adsorbed Si3H8 reacting with adsorbed Cl to give adsorbed SiH3SiH2SiH2 plus adsorbed HCl on the Si-terminated (10-12) surface of TaSi2 precovered with 7.9 Cl per nm², A = 1.53 nm²
functional: harmonic transition-state theory on RPBE//rev-vdW-DF2
remark: the surface itself rearranges; the layer rearranges into a lower form than its reference; an adsorbed state may be short-lived; it may split as it lands; the layer has a lower arrangement that the search missed; the barrier may be too high, as the path starts above the reactants' lowest state; the layer rearranges into a higher form than its reference, and a lower one may exist; may include a further rebuilding of the surface; may be too fast, as any rise to the separated fragments isn't counted
log10 of the site-normalized forward rate constant in s⁻¹ at unit coverages, 200 °C: -16.5
log10 of the site-normalized forward rate constant in s⁻¹ at unit coverages, 300 °C: -11.6
log10 of the site-normalized forward rate constant in s⁻¹ at unit coverages, 400 °C: -8.2

the reaction Ru(C6H6)(chd)* → Ru(chd)* + C6H6* on Ru(10-15) precovered with 5.9 CO per nm², 1.69 nm² cell, chd: 1,3-cyclohexadiene
functional: harmonic transition-state theory on rev-vdW-DF2
remark: this method missed its lab check on clean surfaces' barriers; an adsorbate's ring lies on the surface, and has nearly left its metal; the barrier may be too high, as the path starts above the reactants' lowest state; may be too fast, as any rise to the separated fragments isn't counted
log10 kf(200 °C) in s⁻¹: 7.4
log10 kf(300 °C) in s⁻¹: 8.4
log10 kf(400 °C) in s⁻¹: 9.1

reaction NiCp(NO)* + H* → Ni(NO)* + CpH* on Ni-terminated δ-Ni2Si(100) (axes b < a < c) precovered with 7.6 H per nm², A = 1.05 nm²
functional: harmonic transition-state theory on RPBE//rev-vdW-DF2
remark: the layer rearranges into a higher form than its reference, and a lower one may exist; the surface itself rearranges; the barrier may be too low, as DFT didn't follow the whole path; DFT didn't follow the whole path; may be too fast, as any rise to the separated fragments isn't counted
log10 of the site-normalized forward rate constant in s⁻¹ at unit coverages, 200 °C: 2.1
log10 of the site-normalized forward rate constant in s⁻¹ at unit coverages, 300 °C: 3.9
log10 of the site-normalized forward rate constant in s⁻¹ at unit coverages, 400 °C: 5.2

the reaction SiICH2CHCH2* → CH2CHCH2* + SiI* on Ni/Si-terminated NiSi(010) (axes b < a < c)
functional: harmonic transition-state theory on r2SCAN+rVV10//rev-vdW-DF2
remark: the same calculation in rev-vdW-DF2 missed its lab check on barriers; the saddle has no imaginary mode on a rigid slab; the barrier may be too low, as DFT didn't follow the whole path
log10 kf(200 °C) in s⁻¹: 0.2
log10 kf(300 °C) in s⁻¹: 2.4
log10 kf(400 °C) in s⁻¹: 4.0
lg(k_rev/s⁻¹) at 300 °C, site-normalised, unit coverages: 2.1

the reaction SiICH3* → SiCH3* + I* on Si/Ti-terminated C54-TiSi2(131) (axes a < b < c)
functional: harmonic transition-state theory on RPBE//rev-vdW-DF2
log10 kf(200 °C) in s⁻¹: 11.4
log10 kf(300 °C) in s⁻¹: 11.5
log10 kf(400 °C) in s⁻¹: 11.6
lg(k_rev/s⁻¹) at 300 °C, site-normalised, unit coverages: 2.5

cyclo[CCCHCH2CHCCHCH]* → CCHCH2CHCCHCHC* on Pt(111)
functional: harmonic transition-state theory on RPBE//rev-vdW-DF2
log10 kf(200 °C) in s⁻¹: 3.5
log10 kf(300 °C) in s⁻¹: 5.2
log10 kf(400 °C) in s⁻¹: 6.5
log10 of the reverse rate coefficient in s⁻¹ at 300 °C: -2.4

elementary step MoBr2* + * → MoBr* + Br* on Mo5Si3(110) with Si termination
functional: harmonic transition-state theory on r2SCAN+rVV10//rev-vdW-DF2
remark: the same calculation in rev-vdW-DF2 missed its lab check on barriers
log10 kf(200 °C) in s⁻¹: -2.7
log10 kf(300 °C) in s⁻¹: 0.0
log10 kf(400 °C) in s⁻¹: 1.9
lg(k_rev/s⁻¹) at 300 °C, site-normalised, unit coverages: 4.4

the reaction RuCl2(CO)* → RuCl2* + CO* on Al/Ru-terminated RuAl(110)
functional: harmonic transition-state theory on RPBE//rev-vdW-DF2
remark: the saddle has no imaginary mode on a rigid slab; the saddle is mainly another motion than the bond's breaking
log10 kf(200 °C) in s⁻¹: 10.3
log10 kf(300 °C) in s⁻¹: 10.7
log10 kf(400 °C) in s⁻¹: 11.0
lg(k_rev/s⁻¹) at 300 °C, site-normalised, unit coverages: 5.2

surface reaction CH2N(CH2)CH2CH2N_ads → CH2N(CH)CH2CH2N_ads + H_ads on CoSi2(110), Co/Si termination
functional: harmonic transition-state theory on optB88-vdW//rev-vdW-DF2
remark: the same calculation in rev-vdW-DF2 missed its lab check on barriers
log10 kf(200 °C) in s⁻¹: 7.3
log10 kf(300 °C) in s⁻¹: 8.4
log10 kf(400 °C) in s⁻¹: 9.2
lg(k_rev/s⁻¹) at 300 °C, site-normalised, unit coverages: 8.5

reaction MoH2(EtCp)2* → MoH2(EtCp)* + (EtCp)* on Mo(110) precovered with 9.1 CO per nm², A = 1.75 nm²
functional: harmonic transition-state theory on r2SCAN+rVV10//rev-vdW-DF2
remark: the same calculation in rev-vdW-DF2 missed its lab check on clean surfaces' barriers; an adsorbate's ring lies on the surface, and has nearly left its metal; an adsorbed state may be short-lived; the barrier may be far too high, as the path may not begin at the reactant's lowest pose; the barrier may be far too high, as the top wasn't joined to the reactant; no saddle, as the path falls straight to the products; may be too fast, as any rise to the separated fragments isn't counted
log10 kf(200 °C) in s⁻¹: 0.2
log10 kf(300 °C) in s⁻¹: 2.3
log10 kf(400 °C) in s⁻¹: 3.8

the reaction CHCCHCHCCH2C* → CCH2CCHCHCC* + H* on Ir(100)
functional: harmonic transition-state theory on rev-vdW-DF2
remark: this method missed its lab check on barriers
log10 kf(200 °C) in s⁻¹: 4.0
log10 kf(300 °C) in s⁻¹: 5.6
log10 kf(400 °C) in s⁻¹: 6.8
lg(k_rev/s⁻¹) at 300 °C, site-normalised, unit coverages: 6.9

decomposition of surface-bound CH3CH2I to surface-bound CH2CH2I and H on Rh(111) with 5.0 coadsorbed I atoms per nm², A = 1.01 nm²
functional: harmonic transition-state theory on optB88-vdW//rev-vdW-DF2
remark: the same calculation in rev-vdW-DF2 missed its lab check on clean surfaces' barriers
log10 kf(200 °C) in s⁻¹: 0.7
log10 kf(300 °C) in s⁻¹: 2.7
log10 kf(400 °C) in s⁻¹: 4.1
log10 of the unblocked reaction probability per gas-surface encounter at 300 °C (no blocking by the layer): -8.9

elementary step CHCCHCCF2* → CCCHCCF2* + H* on the Al/Cu-terminated θ-CuAl2(101) surface
functional: harmonic transition-state theory on r2SCAN+rVV10//rev-vdW-DF2
remark: the same calculation in rev-vdW-DF2 missed its lab check on barriers; the surface itself rearranges
log10 kf(200 °C) in s⁻¹: 2.5
log10 kf(300 °C) in s⁻¹: 4.5
log10 kf(400 °C) in s⁻¹: 5.9
lg(k_rev/s⁻¹) at 300 °C, site-normalised, unit coverages: 3.9
log10 γ at 300 °C, γ = reaction probability per gas-surface collision: 0.0

the reaction Hf(N(CH3)2)2(NH2)(Cp)* → Hf(HN(CH3)2)(N(CH3)2)Cp(NH)* on Hf/N-terminated HfN(100)
functional: harmonic transition-state theory on optB88-vdW//rev-vdW-DF2
remark: the same calculation in rev-vdW-DF2 missed its lab check on barriers; a much lower path may exist
log10 kf(200 °C) in s⁻¹: -4.2
log10 kf(300 °C) in s⁻¹: -1.1
log10 kf(400 °C) in s⁻¹: 1.1
log10 of the reverse rate coefficient in s⁻¹ at 300 °C: 5.9

the reaction CH2CHCH2* → CH2CCH2* + H* on Si-terminated NiSi2(111) precovered with 5.2 CH3 per nm², 1.15 nm² cell
functional: harmonic transition-state theory on optB88-vdW//rev-vdW-DF2
remark: the same calculation in rev-vdW-DF2 missed its lab check on clean surfaces' barriers
log10 kf(200 °C) in s⁻¹: -2.2
log10 kf(300 °C) in s⁻¹: 0.3
log10 kf(400 °C) in s⁻¹: 2.0
lg(k_rev/s⁻¹) at 300 °C, site-normalised, unit coverages: 4.0

conversion of H2O* and I* to HI* and OH* on the Si-terminated (210) facet of HfSi (unit cell with b < c < a)
functional: harmonic transition-state theory on optB88-vdW//rev-vdW-DF2
remark: the same calculation in rev-vdW-DF2 missed its lab check on barriers; a lower minimum lies just before the saddle
log10 of the site-normalized forward rate constant in s⁻¹ at unit coverages, 200 °C: 4.0
log10 of the site-normalized forward rate constant in s⁻¹ at unit coverages, 300 °C: 5.5
log10 of the site-normalized forward rate constant in s⁻¹ at unit coverages, 400 °C: 6.6

dissociation of adsorbed SiI3N(CH3)2 into adsorbed N(CH3)2 and SiI3 on Si-terminated hexagonal MoSi2(10-11)
functional: harmonic transition-state theory on optB88-vdW//rev-vdW-DF2
remark: the same calculation in rev-vdW-DF2 missed its lab check on barriers
log10 kf(200 °C) in s⁻¹: -0.4
log10 kf(300 °C) in s⁻¹: 1.8
log10 kf(400 °C) in s⁻¹: 3.4
log10 γ at 300 °C, γ = reaction probability per gas-surface collision: -8.3

SiBrCl* → SiBr* + Cl* on Si-terminated ZrSi2(021) (c < a < b)
functional: harmonic transition-state theory on RPBE//rev-vdW-DF2
remark: the saddle is mainly another motion than the bond's breaking
log10 kf(200 °C) in s⁻¹: 9.2
log10 kf(300 °C) in s⁻¹: 9.8
log10 kf(400 °C) in s⁻¹: 10.1
lg(k_rev/s⁻¹) at 300 °C, site-normalised, unit coverages: 2.9

the reaction AlHI2* → AlHI* + I* on Al-terminated D023-ZrAl3(110)
functional: harmonic transition-state theory on optB88-vdW//rev-vdW-DF2
remark: the same calculation in rev-vdW-DF2 missed its lab check on barriers
log10 kf(200 °C) in s⁻¹: 10.7
log10 kf(300 °C) in s⁻¹: 11.0
log10 kf(400 °C) in s⁻¹: 11.2
lg(k_rev/s⁻¹) at 300 °C, site-normalised, unit coverages: 11.8
log10 γ at 300 °C, γ = reaction probability per gas-surface collision: 0.0

reaction Ta((CH3)3CN)(N(CH3)2)(NH3)* → Ta((CH3)3CN)(N(CH3)2)(NH2)* + H* on N-terminated ε-TaN(10-11)
functional: harmonic transition-state theory on RPBE//rev-vdW-DF2
log10 kf(200 °C) in s⁻¹: 8.0
log10 kf(300 °C) in s⁻¹: 8.8
log10 kf(400 °C) in s⁻¹: 9.4
lg(k_rev/s⁻¹) at 300 °C, site-normalised, unit coverages: -4.9

Si2H6* → SiH3SiH2* + H* on the Si-terminated tetragonal WSi2(112) surface with 9.6 CO/nm² preadsorbed, A = 1.24 nm²
functional: harmonic transition-state theory on RPBE//rev-vdW-DF2
remark: the surface itself rearranges; the layer rearranges into a lower form than its reference; an adsorbed state may be short-lived; the layer has a lower arrangement that the search missed; counts from the reactant's rearranged layer; the search may have missed a lower arrangement of the layer; may include a further rebuilding of the surface; the layer is metastable; the reactant is unbound in this method, so this means little
log10 kf(200 °C) in s⁻¹: -2.9
log10 kf(300 °C) in s⁻¹: -0.2
log10 kf(400 °C) in s⁻¹: 1.6

the reaction AlCl3* → AlCl2* + Cl* on Al/Rh-terminated RhAl(110) precovered with 15.8 Al per nm², 1.01 nm² cell
functional: harmonic transition-state theory on optB88-vdW//rev-vdW-DF2
remark: the same calculation in rev-vdW-DF2 missed its lab check on clean surfaces' barriers; the surface itself rearranges; may be too fast, as any rise to the separated fragments isn't counted
log10 kf(200 °C) in s⁻¹: 11.1
log10 kf(300 °C) in s⁻¹: 11.4
log10 kf(400 °C) in s⁻¹: 11.6
log10 γ at 300 °C, γ = reaction probability per gas-surface collision: 0.0

the reaction CCO* → C2* + O* on Al/Cu-terminated η2-CuAl(001) (axes b < c < a)
functional: harmonic transition-state theory on r2SCAN+rVV10//rev-vdW-DF2
remark: the same calculation in rev-vdW-DF2 missed its lab check on barriers; the surface itself rearranges
log10 kf(200 °C) in s⁻¹: 3.5
log10 kf(300 °C) in s⁻¹: 5.1
log10 kf(400 °C) in s⁻¹: 6.2
lg(k_rev/s⁻¹) at 300 °C, site-normalised, unit coverages: 1.0

the reaction SiCl3I* → SiCl3* + I* on Si/Ti-terminated Ti5Si3(0001)
functional: harmonic transition-state theory on r2SCAN+rVV10//rev-vdW-DF2
remark: the same calculation in rev-vdW-DF2 missed its lab check on barriers; run without spin, with rev-vdW-DF2's change with spin added; the program warned about an electronic state; it probably has a faster way to split
log10 kf(200 °C) in s⁻¹: 9.4
log10 kf(300 °C) in s⁻¹: 9.9
log10 kf(400 °C) in s⁻¹: 10.3
lg(k_rev/s⁻¹) at 300 °C, site-normalised, unit coverages: -12.9
log10 γ at 300 °C, γ = reaction probability per gas-surface collision: 0.0